formula & symmetry & system & theory & result \\
\hline
Li on InGaAs2(001) & - & - & r2SCAN & interface energy -2.57 J/m² \\
V2MoAu & #129 & - & r2SCAN & Curie Weiss temperature 49 K \\
Ag2GeTeS2 & #44 & point defect Sb_Ge & HSE06 & transition level above valence band (+1/0) 0.64 eV; transition level below conduction band (+1/0) 0.34 eV; transition level above valence band (0/-1) 0.84 eV; transition level below conduction band (0/-1) 0.15 eV \\
IrAuZn2 & P4/mmm & 197Au Mössbauer spectrum & r2SCAN & quadrupole splitting (Au) -2.15 mm/s; field gradient Vzz (Au) -20.2 ×10²¹ V/m²; field gradient's asymmetry (Au) 0.00 \\
ordered Mg0.2Cd0.8S & #82 & - & r2SCAN+rVV10 & rms displacement along one axis at 298 K (Mg) 0.120 Å; rms displacement along one axis at 298 K (Cd) 0.133 Å; rms displacement along one axis at 298 K (S) 0.118 Å \\
Y2Cu3AuGe4 & P-4m2 & 197Au Mössbauer spectrum & r2SCAN & quadrupole splitting (Au) -0.51 mm/s; field gradient Vzz (Au) -4.85 ×10²¹ V/m²; field gradient's asymmetry (Au) 0.00 \\
CoFeRh4S8 & #216 & - & r2SCAN & mean Bader charge (Co) 0.88 e; mean Bader charge (Fe) 1.04 e; mean Bader charge (Rh) 0.63 e; mean Bader charge (S) -0.56 e \\
Pu2N2Se & P-3m1 & - & r2SCAN & nearest neighbours (Pu–N) 2.25 Å; nearest neighbours (Pu–Se) 3.03 Å \\